Computed values

gaseous SiEt3⁻, singlet, anion of: triethylsilicon
functional: ωB97X-D3(BJ)
Hirshfeld atomic charge of Si: -0.12 e
sum of Hirshfeld atomic charges within each ethyl group: -0.29 e

hcp Ru asymmetric 64° GB (8 $\bar{9}$ 1 12)/(3 2 $\bar{5}$ $\bar{1}$8) with interstitial C, site 3 of 106, sorted from most to least stable with an ML potential, 0.8 solute atoms nm⁻²
functional: r2SCAN + Landauer transport
remark: this method missed its lab check on pure metals' clean boundaries
solute-induced increase in specific grain boundary resistance: -0.010 fΩ m²
Sharvin-corrected specific resistance: 0.682 fΩ m²
mean electron reflectance with the (8 $\bar{9}$ 1 12) grain as the incident side: 53.1 %
mean electron reflectance with the (3 2 $\bar{5}$ $\bar{1}$8) grain as the incident side: 55.0 %
Landauer conductance divided by cross-sectional area: 0.7929 ×10¹⁵ S/m²

substitutional Bi on the W site in freestanding 2H-WSe$_{2}$ monolayer
functional: HSE06
remark: a lower bound, as the guest's own compounds aren't counted; not checked against measurements
formation energy of the neutral defect (W-rich, Bi from solid Bi): 5.46 eV
formation energy of the neutral defect (Se-rich, Bi from solid Bi): 3.52 eV

gaseous Cu(acac)(PF3), name: (acetylacetonato)(trifluorophosphine)copper
functional: binary-encounter-Bethe (BEB) theory on Hartree-Fock orbitals with an ωB97M-V threshold
remark: not checked against measurements; Hartree-Fock's electronic state may differ from DFT's
σ$_{ion}$ (total, electron impact, 70 eV): 19.5 Å²
σ$_{ion}$ (total, electron impact, 100 eV): 20.4 Å²
σ$_{ion}$ (total, electron impact, 200 eV): 18.2 Å²
σ$_{ion}$ (total, electron impact, 500 eV): 11.9 Å²
σ$_{ion}$ (total, electron impact, 1000 eV): 7.56 Å²

Cu(111) (clean surface), reaction Hf(NMe2)4 → Hf(NMe2)3* + NMe2* (Hf(NMe2)4 = tetrakis(dimethylamido)hafnium) at a full inhibitor layer of methanethiol (bound by MeSH → CH3S* + ½ H2; 6.1 per nm²), less one molecule per cell,, lateral cell area 1.48 nm², under 10 Pa of gas
functional: transition-state theory on optB88-vdW//r2SCAN+rVV10
remark: not checked against measurements; the inhibitors move aside, over an unknown barrier; the product can fall back, so it assumes a further step that takes 1 s; with estimated vibrations
log10 of the net rate per site in s⁻¹ at 150 °C, for this reaction in the absence of competing ones: -17.4
log10 of the net rate per site in s⁻¹ at 250 °C, for this reaction in the absence of competing ones: -17.6
log10 of the net rate per site in s⁻¹ at 350 °C, for this reaction in the absence of competing ones: -17.7

Si(111), with one F on each top Si atom, etch step (*Si)3SiF + HCl(g) → (*Si)2SiClF + *SiH (HCl breaking the Si-Si back bond), 1.15 nm² cell
functional: HSE06-D3(BJ)//r2SCAN+rVV10 with a CCSD(T) cluster correction
remark: r2SCAN+rVV10 missed its lab check on barriers
activation energy from the adsorbed state: 2.22 eV
transition-state energy relative to the separated reactants: 2.13 eV
reverse barrier: 2.16 eV
overall barrier height (largest energy of any state relative to any preceding state): 2.22 eV

Tl$_{5}$Y$_{3}$ (Cmcm), at the r2SCAN equilibrium geometry, lattice constants ordered b < a < c
functional: HSE06 + Boltzmann transport with a constant relaxation time
remark: the same calculation in r2SCAN missed its lab check on Hall coefficients for a constant mean free path; a component's sign depends on the scattering that is assumed
normal Hall coefficient at 295 K (low field along a, negative for n-type conduction): -0.420 ×10⁻¹⁰ m³/C
normal Hall coefficient at 295 K (low field along b, negative for n-type conduction): -7.18 ×10⁻¹⁰ m³/C
low-field ordinary Hall coeff. (295 K, B ∥ c, n-type negative): -7.54 ×10⁻¹⁰ m³/C
orientation-averaged normal Hall coefficient at 295 K (low field, negative for n-type conduction): -5.04 ×10⁻¹⁰ m³/C

tetragonal BaTiO3 (P4mm), C on Ba's site, with the pure elements as reservoirs
functional: r2SCAN with HSE06 band edges
remark: the perfect host is probably unstable at 0 K; not checked against measurements
formation energy (E$_{F}$ = E$_{g}$/2): 5.92 eV
most stable charge state with the Fermi level at midgap: 2 e

an isolated pair of neutral Cs and Re atoms, lowest electronic state found, head-on collision, by centre-of-mass energy
functional: scalar-relativistic CCSD(T)
remark: not checked against measurements; lacks spin-orbit coupling, which matters here
r$_{min}$ at 1 eV: 2.520 Å
r$_{min}$ at 30 eV: 1.585 Å
r$_{min}$ at 100 eV: 1.287 Å

a-In-Zn-O (cation ratio In:Zn = 1:5), O atom (bonded to 1 In and 3 Zn; to 1 In and 2 Zn without the defect; 3.61 Å from the defect) at interstitial H (charge -1; as a hydroxyl; nearest metals Zn at 2.4 Å, Zn at 2.5 Å, In at 2.6 Å, Zn at 2.7 Å and In at 2.9 Å)
functional: r2SCAN
remark: such values missed their lab check; a learned potential made the glass; it may ionize in a larger cell; metals trap two of the electrons, and in HSE06 such forms are almost never as stable as charge +1
NQCC C_Q for ¹⁷O: 4.14 MHz
EFG asymmetry parameter η: 0.26

amorphous Al$_{2}$O$_{3}$ surface at a coverage of 7.2 OH per nm², surface O atom (bonded to 2 Al, and to C of the adsorbate; 0.9 Å below the adsorbate-free surface's top heavy atom) beside reacted CH2 (turned into CH3 (with H from the slab, on O)), adsorbed at a surface density of 0.90 × 10¹⁴ per cm²
functional: r2SCAN+rVV10
remark: one small patch, and a learned potential made the glass; the surface is metastable, as it has a lower form; other products may be lower
minimum O–Al bond length: 1.82 Å
longest O–Al bond length: 1.89 Å
substrate–adsorbate bond distance d(O–C): 1.43 Å

hexagonal molybdenum disilicide, substitutional I on the Si site
functional: DD-RSH-CAM
remark: a charge may not be stable; a further charge may be stable; this method missed its lab check
highest stable charge state: 3 e
lowest value of q among the stable charge states: -1 e

wurtzite ZnO (P63mc), F on O's site, charge +1, no free-carrier scattering, 1e20 defects/cm³, averaged over directions
functional: HSE06 (partly with r2SCAN force constants) + T-matrix and Boltzmann transport
remark: the same calculation in r2SCAN missed its lab check on dopants that give free carriers; the defect's scattering is probably a little low
lattice thermal conductivity κ$_{L}$ at 200 K: 71.7 W/m-K
lattice thermal conductivity κ$_{L}$ at 400 K: 32.0 W/m-K
lattice thermal conductivity κ$_{L}$ at 600 K: 19.9 W/m-K

monoclinic zirconia, substitutional F on the O site, Wyckoff position 4e, coordinated by 3 Zr and 1 O at an average distance of 2.21 Å
functional: DD-RSH-CAM
remark: this method missed its lab check on levels
emission linewidth at 300 K for hole capture by the 0 charge state: 0.65 eV

4H-polytype SiC, (0001) surface with bilayer steps, remaining dangling bonds terminated by H, reaction GeH4(g) → GeH3* + H* (dissociative adsorption; GeH3 goes to the C atom and H to the Si atom) at an atom of a step's edge and a top atom bonded to it (bare C and bare Si), surface supercell of 2.62 nm²
functional: transition-state theory on ωB97M-V//r2SCAN+rVV10
remark: r2SCAN+rVV10 missed its lab check on barriers
common logarithm of the barrier-crossing frequency per free site, in s⁻¹, from the gas at 1 Torr and 1100 °C: 3.0
common logarithm of the barrier-crossing frequency per free site, in s⁻¹, from the gas at 1 Torr and 1350 °C: 3.0
common logarithm of the barrier-crossing frequency per free site, in s⁻¹, from the gas at 1 Torr and 1600 °C: 3.1
log10(k/s⁻¹) from the adsorbed state at 1100 °C: 10.6
log10(k/s⁻¹) from the adsorbed state at 1350 °C: 10.8

aqueous conversion of [Ce(C6H4O2)(OH)(H2O)4] (distorted pentagonal bipyramidal, doublet, ligand bound by 2 phenolic O) to [Ce(C6H4O2)(OH)(H2O)2] (trigonal bipyramidal, doublet, ligand bound by 2 phenolic O), balanced by liquid water; ligand, in any protonation state: catecholate
functional: LC-ωPBE-D3(BJ)/SMD//B3LYP-D4 with no outer waters
remark: not checked against measurements
standard Gibbs free energy change at 25 °C: -10.8 kJ/mol